Simulation summary

| compound | space group | method | bulk modulus [GPa] |
|---|---|---|---|
| Lu3TlC | Pm-3m | DFT-r2SCAN | 94 |